When CaGaGeH [P3m1] is calculated with revPBE, the electron band mass is 0.22 m_0.
When Sn$_3$SSe$_5$ [P3m1, #156] is calculated with optB88-vdW, the mean atomic volume is 26.7 Å3/atom.
We ran DFT (PBEsol) on HfWCTi [R3m, #160] and found that its E$_{form}$ is -0.22 eV per atom.
We ran LDA (VWN) on LaCuOSe [P4/nmm] (-1.5% biaxial strain in the (110) plane) and found that its hole effective mass (harmonic mean over directions) is 0.549 m_0. When LaCuOSe (P4/nmm) is measured, the hole mass is 1.6 m_e (1.7e+21 carriers per cm³, 298 K, Mg-doped, degenerate p-type, epitaxial film, free-carrier absorption).
We ran PBE+D3(BJ) on Li2O [Fm-3m] and found that its hole effective mass (harmonic mean over directions) is 1.357 m_0, its Voigt–Reuss–Hill shear modulus is 78.71 GPa, its VRH-averaged elastic modulus E is 183.6 GPa, its second-order elastic constant C$_{11}$ is 221.0 GPa and its second-order elastic constant C$_{12}$ is 26.87 GPa. In experiments on it, the Young's modulus is 140 GPa (ceramic), the C11 is 216 GPa and the C12 is 25 GPa.
When VPtTe4 [C2/m] is calculated with PBE+D3(BJ), the density of states within about 0.2 eV of the Fermi energy is 0.543 states/eV per atom, the spin polarisation in the vicinity of the Fermi level is 43.16 % and the largest local magnetic moment (spin contribution) is 1.448 Bohr magnetons.
When TiNbRu4IrAl3 [Amm2] (-0.75% biaxial strain in the (100) plane) is calculated with PET-OMAD-S (machine-learned potential), the total energy per atom referenced to zero strain is 1.791 meV/atom and the avg. in-plane stress (+ = tension) is -2.798 GPa.
When ordered WS$_{0.75}$Se$_{1.25}$ [P3m1, #156] is calculated with HSE06@PBE, the computed band gap E$_g$ is 1.17 eV.
We ran r2SCAN meta-GGA on HfZrMo$_2$N$_4$ [Pmm2, #25] (-1% biaxial strain in the (001) plane) and found that its mean atomic volume is 10.7 Å3/atom.
When GeC [P6$_3$/mmc, #194] (at 2 GPa) is calculated with GFN1-xTB (tight binding), the mean atomic volume is 17.0 Å3/atom.
When gamma-Si3N4 [Fd-3m] is calculated with SCAN, the computed band gap E$_g$ is 3.90 eV. Experiment gives it a band gap of 4.8 eV (c (cubic)).
We ran DFT (PBE) on ordered Ga$_{0.8}$Al$_{0.2}$Sb [I$\bar{4}$m2, #119] and found that its E$_{form}$ is -0.16 eV per atom.
We ran optB88-vdW on Ti$_4$Rh$_5$Ni [P4/mmm, #123] (remark: doubtful: it includes the strain energy of another functional's geometry) and found that its E$_{form}$ is -0.67 eV per atom.
When NiMoP [P-62m] is calculated with MACE-MPA-0 (machine-learned potential), the E$_{form}$ is -0.33 eV per atom.
We ran DFT (PBE) on SnPbSi$_6$ [R3m, #160] (on the lattice of SnGeSi6) and found that its Voigt–Reuss–Hill shear modulus is 39.72 GPa, its VRH-averaged elastic modulus E is 102.8 GPa, its second-order elastic constant C$_{11}$ is 145.5 GPa, its second-order elastic constant C$_{12}$ is 62.19 GPa, its second-order elastic constant C$_{13}$ is 48.14 GPa and its second-order elastic constant C$_{33}$ is 144.4 GPa.
When WMoSb2 [P-6m2] is calculated with revPBE, the computed band gap E$_g$ is 0.00 eV.
We ran MACE-MPA-0 (machine-learned potential) on FeCoNi6 [P4/mmm] and found that its second-order elastic constant C$_{44}$ is 138.7 GPa, its ν (Hill average) is 0.289, its isotropic aggregate V$_P$ is 6.376 km/s, its aggregate shear-wave velocity V$_S$ is 3.474 km/s and its Debye temperature Θ$_D$ from the average sound velocity is 517.6 K.
When CoCd$_2$ [Fddd, #70] is calculated with PW91, the density of states within about 0.4 eV of the Fermi energy is 0.689 states/eV per atom, the spin polarisation in the vicinity of the Fermi level is -40.96 % and the largest local magnetic moment (spin contribution) is 1.134 Bohr magnetons.
When TiMo3C4 [C2/m] is calculated with PET-OMAD-S (machine-learned potential), the lowest optical phonon frequency at Γ (imaginary shown as negative) is -85.45 cm-1.
When HfTiS4 [P2/m] (+0.75% shear strain between [010] and [001]) is calculated with rev-vdW-DF2 (remark: without LO-TO splitting), the highest phonon wavenumber at q = 0 (without LO–TO splitting) is 346 cm-1.
We ran DFT-LDA on MnAl [Pm$\bar{3}$m, #221] (remark: not the ground state) and found that its magnetic moment is 0.00 μB/atom.
When ordered Sn$_{0.25}$Si$_{0.25}$Ge$_{0.5}$ [P$\bar{4}$m2, #115] (-3% uniaxial strain along [100]) is calculated with DFT (PBE), the lowest optical phonon frequency at Γ (imaginary shown as negative) is 67.74 cm-1.
When CsLiCrO$_4$ [F$\bar{4}$3m, #216] (-1.5% biaxial strain in the (111) plane) is calculated with DFT (PBE), the unit-cell parameter a is 8.177 Å, the D$_{calc}$ is 3.109 g/cm³, the mean distance to the closest neighbouring atom is 1.930 Å, the min. O–1NN distance is 1.648 Å, the first-shell O bond distance (max.) is 1.655 Å and the strain component in the direction normal to (111) is 1.133 %.
When CuHgO$_2$ [P3m1, #156] is calculated with PBE+D3(BJ), the mean atomic volume is 14.1 Å3/atom.
When MnFeB$_8$ [P2/m, #10] is calculated with PET-OMat-S (machine-learned potential), the mean atomic volume is 7.2 Å3/atom.
When hcp Er is calculated with DFT (PBEsol), the magnetic moment is 2.25 μB/atom. Measurements on it find a saturation moment per atom of 9.1 μB.
When Nb$_3$W$_4$Mo [Cmm2, #35] (+2% biaxial strain in the (001) plane) is calculated with LAK, the density of states within about 0.2 eV of the Fermi energy is 0.602 states/eV per atom.
When a two-dimensional (2D) nanosheet of In$_2$GaSe$_3$ (+0.5% uniaxial strain along a shortest lattice vector) is calculated with DFT (PBEsol), the unit-cell parameter a is 3.928 Å, the lattice parameter b is 20.33 Å, the mean distance to the closest neighbouring atom is 2.552 Å, the thickness d from the bottommost to the topmost atom is 5.512 Å, the min. Ga–1NN distance is 2.457 Å and the first-shell Ga bond distance (max.) is 2.496 Å.
We ran DFT (PBEsol) on Ni$_2$InBi [P4mm, #99] and found that its unit-cell parameter a is 3.594 Å, its cell length c is 5.364 Å, its D$_{calc}$ is 10.57 g/cm³, its mean distance to the closest neighbouring atom is 2.544 Å, its min. Bi–1NN distance is 2.578 Å and its first-shell Bi bond distance (max.) is 2.786 Å.
When RhCu [Cmmm, #65] is calculated with MACE-MPA-0 (machine-learned potential), the lowest optical phonon frequency at Γ (imaginary shown as negative) is -87.55 cm-1.
We ran r2SCAN meta-GGA on NaCuH2S2 [Pccm] (-0.5% biaxial strain in the (010) plane) and found that its first-shell S bond distance (max.) is 1.353 Å.
When Sr$_2$HfTiO$_6$ [C2/m, #12] is calculated with MACE-MPA-0 (machine-learned potential) (remark: without LO-TO splitting), the highest phonon wavenumber at q = 0 (without LO–TO splitting) is 793 cm-1.